gallium arsenide GaAs, yttrium-on-gallium substitution, charge state q = 0 by PBEsol (remark: from a small supercell, whose images affect the defect strongly) -> direction-independent on-site spring constant k of yttrium 9.8 eV/Å²
indium arsenide InAs, yttrium-on-indium substitution, charge state q = 0 by PBEsol (remark: the host's gap nearly or wholly closes in this functional) -> direction-independent on-site spring constant k of yttrium 8.6 eV/Å²
rutile GeO2 (P42/mnm), Y on Ge's site, charge -1 by r²SCAN (remark: rough, as an atom is too loosely held to be harmonic) -> on-site IFC of Y (softest axis) 14.0 eV/Å², intermediate principal value of the onsite force-constant tensor Φii of the yttrium atom 26.5 eV/Å², maximum principal value of the onsite force-constant tensor Φii of the yttrium atom 34.1 eV/Å²
4H-SiC, yttrium-on-carbon substitution, 4H crystal, defect of charge +2 and spin 2S = 1, Y sitting off the k-type C lattice site by r²SCAN -> on-site IFC of Y (softest axis) 9.5 eV/Å², intermediate principal value of the onsite force-constant tensor Φii of the yttrium atom 19.1 eV/Å², maximum principal value of the onsite force-constant tensor Φii of the yttrium atom 39.7 eV/Å²
bixbyite In2O3, yttrium-on-indium substitution, In(C2) site, q = 0 by r²SCAN -> on-site IFC of Y (softest axis) 14.2 eV/Å², intermediate principal value of the onsite force-constant tensor Φii of the yttrium atom 17.2 eV/Å², maximum principal value of the onsite force-constant tensor Φii of the yttrium atom 19.0 eV/Å²
cubic BP, yttrium-on-boron substitution, neutral, Y relaxed off-center by HSE06 (remark: from a small supercell, whose images affect the defect strongly) -> on-site IFC of Y (softest axis) 9.8 eV/Å², intermediate principal value of the onsite force-constant tensor Φii of the yttrium atom 26.0 eV/Å², maximum principal value of the onsite force-constant tensor Φii of the yttrium atom 26.0 eV/Å²
gallium phosphide GaP, yttrium-on-gallium substitution, charge state q = 0 by HSE06 (remark: from a small supercell, whose images affect the defect strongly) -> direction-independent on-site spring constant k of yttrium 11.4 eV/Å²